Computed values

PBEsol run on BaCuZn3 (Pm-3m, No. 221), fixed BaPtZn3 cell finished: bulk modulus = 36 GPa
HSE06 run on keatite (silica), ε_[110] = -1.5%, uniaxial finished: calculated band gap = 7.50 eV; vs experimental value: unstrained SiO2 (phase not stated): band gap = 9.0 eV (300 K)
r²SCAN run on NiPt (Pmma, No. 51), external pressure of 9 GPa finished: lattice constant a = 4.259 Å, lattice constant b = 2.709 Å, lattice constant c = 4.406 Å, density = 16.58 g/cm³, mean distance to the nearest neighbour = 2.559 Å, shortest distance from Pt to its first shell of neighbours = 2.559 Å
r²SCAN run on PtRhCo8 (P4/m, No. 83), +3% equibiaxial strain in (001), other strain components zero finished: net moment = 1.70 μB/atom
HSE12s run on indium monoxide (Immm, No. 71) finished: mean electron mass = 0.18 m_e
PBEsol run on Sr2RhCoSi2 (P-4m2, No. 115), (001) in-plane biaxial strain of +3.6% finished: volume = 23.0 Å³/atom
PET-OMat-S (machine-learned potential) run on Zr2IrPt3Si4 (P-4m2, No. 115) finished: volume = 16.2 Å³/atom
r2SCAN+rVV10 run on hafnium disulfide (R-3m, No. 166) finished: calculated band gap = 1.42 eV; vs experimental value: HfS2 (C6): band gap = 1.96 eV (indirect)